Computed values

PBEsol run on In4AuSb2As3 (Imm2) finished: bulk modulus B0 = 53 GPa
PBEsol run on RbYSeTe (R3m) finished: bulk modulus B0 = 34 GPa
optPBE-vdW run on NiSiGe (F-43m) finished: bulk modulus B0 = 113 GPa
PBEsol run on BaSrBi2O2Se3 (Cm) finished: bulk modulus B0 = 43 GPa